{"formula": "bare rutile SnO2(110)", "case": "ordered monolayer of the carboxylic acid C12H22O2 (R-COOH → RCOO* + H*, R = undec-10-enyl, H* on a surface anion), 3.11 molecules per nm², 2 per cell", "xc": "optB88-vdW on rev-vdW-DF2 geometries", "remark": "not checked against measurements; sensitive to the slab's thickness", "reaction energy per molecule (from the uncoated surface and the gas, negative if favourable) [eV]": -3.52}
{"formula": "4H-silicon carbide", "sg": "#186", "case": "C vacancy next to a Mg-on-Si substitution, 4H polytype, charge -1, Cs symmetry, local vibrational mode: the 3rd highest of 3, mostly of atoms other than the defect's Mg, in a phonon gap", "xc": "RPBE at r2SCAN's lattice", "remark": "its lab check passed, but had no case like this", "harmonic wavenumber [cm-1]": 675}
{"formula": "Ir(100) with adsorbed NHNH", "xc": "optB88-vdW//rev-vdW-DF2", "remark": "the same calculation in rev-vdW-DF2 missed its lab check on binding energies", "harmonic free energy of adsorption at 10 Pa (200 °C) [eV]": -1.77, "harmonic free energy of adsorption at 10 Pa (300 °C) [eV]": -1.49, "harmonic free energy of adsorption at 10 Pa (400 °C) [eV]": -1.22}
{"formula": "Ru-site Pt in amorphous Ru₅₀Zr₅₀", "case": "avg. over sites", "xc": "PBEsol on r2SCAN geometries", "remark": "the same calculation in r2SCAN missed its lab check; a learned potential made the glass; sites were chosen for an easy hop of the host's atom", "activation energy of the vacancy hop relative to Ru's own (barrier difference less binding) [eV]": -0.06}
{"formula": "a-InGaZnO (In:Ga:Zn = 1:2:1)", "case": "O atom (bonded to 1 In and 2 Ga at 1.81 to 2.30 Å), sample 6, generated by quenching, no defect introduced", "xc": "r2SCAN", "remark": "such values missed their lab check; a learned potential made the glass", "quadrupole coupling C_Q of ¹⁷O [MHz]": 5.19, "field-gradient asymmetry η": 0.10}
{"formula": "amorphous In-Zn oxide (In:Zn = 5:1)", "case": "Zn atom (neighbours O at 1.95, 2.05, 2.05 and 2.19 Å; H at 1.89 Å; nearest metal In at 3.06 Å; 1.89 Å from the defect) at an O vacancy holding one H (charge +1; as H on metal; the missing O was bonded to 3 In and 1 Zn; nearest metals In at 1.8 Å, In at 2.0 Å, Zn at 2.2 Å, In at 2.4 Å and In at 3.4 Å)", "xc": "r2SCAN", "remark": "such values missed their lab check; a learned potential made the glass; includes a lasting rearrangement of the glass", "quadrupole coupling C_Q of ⁶⁷Zn [MHz]": 15.0, "field-gradient asymmetry η": 0.80}
{"formula": "Hf(NH₃)I₃* → Hf(NH₂)I₃* + H* on Hf/N-terminated HfN(100)", "xc": "r2SCAN+rVV10//rev-vdW-DF2", "remark": "this method puts whole depositions too far uphill", "reaction energy (each species adsorbed separately) [eV]": -2.00}
{"formula": "the gas-phase ion-pair formation e⁻ + BCl3(PMe3) → BCl3⁻ + PMe3⁺ + e⁻", "xc": "CCSD(T)//ωB97X-D3(BJ)", "remark": "not checked against measurements", "thermochemical threshold energy at 0 K [eV]": 8.62}
{"formula": "bare Ta(110)", "case": "ordered monolayer of the phosphonic acid C6H6F9O3P (R-PO(OH)2 → RPO3H* + ½ H2, R = 1H,1H,2H,2H-perfluorohexyl), 3.26 molecules per nm², 1 per cell", "xc": "BEEF-vdW on rev-vdW-DF2 geometries", "remark": "this kind of calculation missed its lab check; such changes were mostly too negative", "change in work function on coating [eV]": -2.16}
{"formula": "aluminum nitride", "case": "Ta-on-Al substitution, charge +1, spin 1/2, about Cs symmetry, nucleus: Al with 4 N at 1.86 to 1.90 Å, 3.2 Å from the atom with the most spin, mean of 2 alike", "xc": "r2SCAN on HSE06 geometries", "net spin on the atom (in its Voronoi cell) [electrons]": 0.008}
{"formula": "formation of cyclo[CH₂CH₂CH₂CH₂CH]* and H* from cyclo[CH₂CH₂CH₂CH₂CH₂]* on the Sc/Si-terminated ScSi(010) slab (bulk axes c < a < b)", "xc": "harmonic transition-state theory on r2SCAN+rVV10//rev-vdW-DF2", "remark": "the same calculation in rev-vdW-DF2 missed its lab check on barriers", "log10 of the forward rate constant in s⁻¹ (200 °C)": 2.8, "log10 of the forward rate constant in s⁻¹ (300 °C)": 4.6, "log10 of the forward rate constant in s⁻¹ (400 °C)": 5.8, "log10 of the backward rate constant in s⁻¹ (300 °C, per site at unit coverages)": 2.6, "log10 of the reaction probability per collision from the gas (300 °C)": -7.3}
{"formula": "MoSi2", "sg": "I4/mmm", "case": "Ca migration by the vacancy mechanism, on Si's site, paired with a vacancy of Si", "xc": "r2SCAN", "Bader charge of Ca (in the lowest state) [e]": 1.11, "magnetic moment of Ca (in the lowest state) [μB]": 0, "relaxation volume (in the lowest state) [Å³]": 7.5, "shortest Ca-Mo distance (in the lowest state) [Å]": 2.50, "shortest Ca-Si distance (in the lowest state) [Å]": 2.68}
{"formula": "a-In-Si-O (In:Si = 14:1) containing an H_i defect", "case": "152-atom supercell, sample 4, EF at the CBM, referenced to ½H₂", "xc": "HSE06", "remark": "a learned potential made the glass; not checked against measurements; includes a lasting rearrangement of the glass", "formation energy at the most stable site (charge -1, as a hydroxyl beside two trapped electrons) [eV]": 0.46}
{"formula": "an extra Co atom in amorphous Ta2O5", "case": "charge 0, mean over cells' lowest sites", "xc": "r2SCAN", "remark": "this method missed its lab check; a learned potential made the glass; charge or spin leaves the guest in some cells; an electronic state is unsure", "distance from Co to its nearest atom [Å]": 1.93}
{"formula": "acid ionization [TaO(C₂HO₄)(C₂O₄)(H₂O)₂](aq) ⇌ H⁺(aq) + [Ta(C₂O₄)₂(OH)₂(H₂O)]⁻(aq)", "case": "ligand, in any protonation state: oxalate", "xc": "r2SCAN-D4/SMD//B3LYP-D4 with no outer waters and a literature proton hydration energy", "remark": "the same calculation in ωB97M-V/SMD missed its lab check; the method's mean absolute error on like measurements is 4.0 log units", "pKa at 25 °C": -8.8}
{"formula": "monoclinic (P21/c) HfO2 with Al on 6.25% of the cation sites and W on 3.12% of the cation sites", "case": "stress-free, one quasi-random Hf29Al2WO64 cell", "xc": "HSE06 on r2SCAN+rVV10 geometries", "remark": "not checked against measurements", "highest filled level relative to the polar Pca21 phase's (aligned at the anions) [eV]": 0.07, "lowest empty level relative to the polar Pca21 phase's (aligned at the anions) [eV]": -0.12}